| crystal | symmetry | method | result |
|---|---|---|---|
| Li2HgS2 | C2/m | DFT-r2SCAN | average Bader volume of Li 3.7 Å³; average Bader volume of Hg 31.9 Å³; average Bader volume of S 36.4 Å³ |
| monoclinic Fe₆Ge₅ | C2/m, no. 12 | DFT-r2SCAN | calculated density 8.00 g cm⁻³ |
| tetragonal Y₅Zn₂Ga | I4/mcm, no. 140 | DFT-r2SCAN | average Bader volume of Y 20.5 Å³; average Bader volume of Zn 30.8 Å³; average Bader volume of Ga 41.1 Å³ |
| monoclinic Fr₂(OH)Br | P2₁/m, no. 11 | r²SCAN+rVV10 shifted to the HSE06 gap | static index of refraction (electronic only) 1.68; electronic dielectric constant 2.83; RI at 589 nm 1.71; Δn (long-wavelength limit) 0.012; birefringence at a wavelength of 589 nm 0.016; Abbe value 41 |
| cubic PuRu₂Sn | Fm-3m, no. 225 | DFT-HSE06 | computed bandgap energy 0.00 eV |
| PaOICl | R3m | r²SCAN+rVV10 | B/G 2.13; v_l 3.29 km s⁻¹; v_t 1.77 km s⁻¹; average acoustic velocity 1.97 km s⁻¹; Θ_D 203 K; lower limit of lattice thermal conductivity 0.45 W m⁻¹ K⁻¹ |
| trigonal Rb₂MoF₆ | P-3m1, no. 164 | r²SCAN+U | average Bader volume of Rb 24.3 Å³; average Bader volume of Mo 10.2 Å³; average Bader volume of F 15.1 Å³ |
| SrCaZn2F8 | I-4 | DFT-r2SCAN | energy offset between the first and second valence bands 0.15 eV |
| monoclinic KZrS₂F | P2₁/m, no. 11 | DFT-HSE06 | computed bandgap energy 2.58 eV |
| Na2CaUCl8 | P2/m | r²SCAN+U | hull distance 32 meV atom⁻¹; calculated density 2.94 g cm⁻³ |
| hexagonal YNi₂Al | P6₃/mmc, no. 194 | DFT-r2SCAN | (ρλ)_max (worst transport axis) 14.2 ×10⁻¹⁶ Ω m² |
| CaNi3AlB | P6/mmm | DFT-r2SCAN | minimum Ni–B interatomic distance 2.00 angstrom; minimum Ni–Al interatomic distance 2.49 angstrom; minimum Ca–Ni interatomic distance 2.92 angstrom; minimum Ca–Al interatomic distance 3.01 angstrom |
| MnSb2F8 | C2/m | r²SCAN+U+rVV10 | dE_g/dP -22.2 meV/GPa; computed volume deformation potential of the band gap a_V 0.83 eV; computed direct band gap deformation potential ∂E_g,dir/∂ln V 0.53 eV; volume scaling exponent of the magnetic moment 0.00; modulus of hydrostatic compression 37.3 GPa |
| monoclinic MgFeSb₆ | C2/m, no. 12 | DFT-HSE06 | computed bandgap energy 0.00 eV |
| monoclinic K₂CaCeO₄ | P2/m, no. 10 | DFT-r2SCAN | V_zz(Ca) 3.13 ×10²¹ V/m²; η of the EFG at Ca 0.29; size of the Ca NMR quadrupolar coupling C_Q 3.09 MHz; highest nuclear quadrupole resonance frequency of calcium 0.656 MHz; V_zz(Ce) 21.1 ×10²¹ V/m²; η of the EFG at Ce 0.26 |
| tetragonal Rb₂AgAuBr₆ | I4/mmm, no. 139 | r²SCAN+rVV10 | Br 4p orbital occupancy per atom 5.5; centroid of the occupied Br 4p PDOS (E_VBM = 0) -2.38 eV |